First-principles data

1. unsupported 6-cation-layer Hf₀.₅Zr₀.₅O₂ (1̄11) slab cleaved from the monoclinic P21/c phase, Hf and Zr in alternate planes, bare, doped with 1 Ta for Hf and 1 N for O per 44 Å² cell, dopants in the outermost cation layer: LDA on r2SCAN+rVV10 geometries (remark: the same calculation in r2SCAN+rVV10 missed its lab check) segregation energy from the film center, negative if favorable -0.431 eV per Ta